* Fr4OCl2(100) surface [#139], 11.6 Å film: N12 electron affinity 1.3 eV
* Hg3S2Se(11-20) surface [#156], 6.3 Å film: PBEsol electron affinity 4.6 eV
* ordered Bi2S2.5Se0.5(010) surface [#12], 6.1 Å film: LDA electron affinity 4.8 eV
* PdAgO2 [C2/m], (100) surface, 17.2 Å film: WC electron affinity 3.9 eV
* KMnSbI6 [P312], (11-20) surface, 7.6 Å film: HISS electron affinity 3.7 eV
* Sr2Sn, (001) film, about 10 Å thick, with Ca for the outermost Sr: HSE06 electron affinity 2.4 eV
* CaSb(11-20) surface [#160], 4.8 Å film: PBEsol electron affinity 3.3 eV
* HfSn2PtSe8 [#8], 2D slab, 2 layers: r²SCAN+rVV10 electron affinity 5.1 eV
* LuVO4, (001) film, about 8 Å thick (on the ordered crystal's own axes): r2SCAN electron affinity 4.9 eV
* Rb2CuCl2Br2(001) surface [#64], 7.1 Å film: PBEsol electron affinity 5.4 eV
* AgTlO2(11-20) surface [#166], 6.9 Å film: MGGAC electron affinity 5.0 eV
* RbMgAgTe2(100) surface [#119], 6.7 Å film: LDA electron affinity 3.3 eV